Computed values

## MnNi8S8 [#225]
r2SCAN results
maximum magnetic moment on an individual atom: 3.83 μB
μ_0M: 0.03 T
modulus of the electron spin polarization P(E_F): 25 %
energy by which FM order is favored over the best competing order: 35.6 meV per magnetic atom

## Rb2MnCl4 (rubidium tetrachloromanganate(II)) [#139]
r2SCAN+U results
maximum magnetic moment on an individual atom: 4.47 μB
μ_0M: 0.00 T
energy by which FM order is favored over the best competing order: -29 meV per magnetic atom
observed: ordered moment = 4.4 μB (tetragonal, for Mn, 4.2 K)

## LaMnSbSi [#139]
r2SCAN results
maximum magnetic moment on an individual atom: 3.73 μB
μ_0M: 0.00 T
modulus of the electron spin polarization P(E_F): 0.0 %
energy by which FM order is favored over the best competing order: -190 meV per magnetic atom

## VO [Pmmn]
r2SCANh results
maximum magnetic moment on an individual atom: 2.14 μB
μ_0M: 0.00 T
energy by which FM order is favored over the best competing order: -370 meV per magnetic atom

## perovskite KVF3 [Pm-3m]
r2SCAN+U+rVV10 results
maximum magnetic moment on an individual atom: 2.24 μB
μ_0M: 0.00 T
energy by which FM order is favored over the best competing order: -39 meV per magnetic atom

## CoMnRhZr [#216]
r2SCAN results
maximum magnetic moment on an individual atom: 3.88 μB
μ_0M: 0.98 T
modulus of the electron spin polarization P(E_F): 60 %
energy by which FM order is favored over the best competing order: 97 meV per magnetic atom

## orthoferrite YFeO3
PBE results
maximum magnetic moment on an individual atom: 3.54 μB
μ_0M: 0.00 T
energy by which FM order is favored over the best competing order: -185 meV per magnetic atom
observed: saturation magnetisation = 0.0106 T (orthoferrite (perovskite), 298 K, weak net moment of canted antiferromagnet)

## N4UY3 [#139]
r2SCAN results
maximum magnetic moment on an individual atom: 1.43 μB
μ_0M: 0.18 T
energy by which FM order is favored over the best competing order: 10 meV per magnetic atom

## Mn4RuB2P [I4/mcm]
r2SCAN results
maximum magnetic moment on an individual atom: 2.79 μB
μ_0M: 1.56 T
modulus of the electron spin polarization P(E_F): 23 %
energy by which FM order is favored over the best competing order: 16 meV per magnetic atom

## GdInPt4 [#216]
PBE results
maximum magnetic moment on an individual atom: 6.92 μB
μ_0M: 0.00 T
modulus of the electron spin polarization P(E_F): 0.0 %
energy by which FM order is favored over the best competing order: -2 meV per magnetic atom

## AlCrH2O4 [#164]
r2SCAN results
maximum magnetic moment on an individual atom: 2.37 μB
μ_0M: 0.00 T
energy by which FM order is favored over the best competing order: -52 meV per magnetic atom

## CrN (chromium nitride) [#164]
r2SCAN results
maximum magnetic moment on an individual atom: 2.38 μB
μ_0M: 0.00 T
modulus of the electron spin polarization P(E_F): 0.0 %
energy by which FM order is favored over the best competing order: -47 meV per magnetic atom
observed: CrN (NaCl type): ordered moment = 2.4 μB (for Cr, low temperature, neutron diffraction)